Computed values

Ge, substitutional gallium impurity (Ga_Ge), at the measured lattice, charge -1, atom: Ge with 1 Ga at 2.42 Å and 3 Ge at 2.44 to 2.45 Å, 2.4 Å from the defect by r2SCAN => ground-state Bader charge of Ge -0.09 e, Ge Bader charge variation ΔQ with respect to the perfect lattice -0.09 e